Calculated properties

Formula, Symmetry, Theory, Calculated minimum direct band gap [eV]
SrPb2Ge2O7, R-3c, DFT-HSE06, 4.49
spinel zinc gallium oxide, Fd-3m, DFT-HSE06, 4.61